| Formula | Space group | Theory | Remark | Formation enthalpy [eV per atom] |
|---|---|---|---|---|
| Zr₃Mn₂Au | No. 123 | HSE06 | doubtful: it includes the strain energy of another functional's geometry | 0.22 |
| Hg₂ZnO₃ | No. 36 | r2SCAN+D3(BJ) | - | -0.71 |
| Hf3N | P6322 | PBEsol | - | -1.08 |
| Nb₂Se | No. 12 | MACE-MPA-0 (machine-learned potential) | - | -0.54 |
| LaPd₂SbP | No. 129 | r²SCAN | - | -1.04 |
| Ag₂CuSnSe₄ | No. 82 | r2SCAN+D3(BJ) | doubtful: it includes the strain energy of another functional's geometry | -0.24 |
| CsYSnCl6 | P312 | r²SCAN | doubtful: it includes the strain energy of another functional's geometry | -2.09 |
| CaAgF₄ | No. 88 | SevenNet-0+D3(BJ) (machine-learned potential) | - | -2.47 |
| SrAgCrTe3 | P21/m | LDA | doubtful: it includes the strain energy of another functional's geometry | -0.56 |
| Mg₂AlIn₃Te₈ | No. 5 | r²SCAN | - | -0.64 |
| BiNO₄ | No. 39 | MACE-MPA-0+D3(BJ) (machine-learned potential) | - | -0.94 |
| Ba₃Bi₂ | No. 164 | RPA@r2SCAN | doubtful: it includes the strain energy of another functional's geometry | -1.10 |
| SrAgAl2Si | Imm2 | r2SCAN+SOC | - | -0.34 |
| Ti2Te | C2/m | vdW-DF-C09 | doubtful: it includes the strain energy of another functional's geometry | -0.50 |
| YIrPtSi₂ | No. 129 | optB88-vdW | doubtful: it includes the strain energy of another functional's geometry | -1.04 |
| Ca₂ScSbO₆ | No. 225 | PBEsol | - | -2.70 |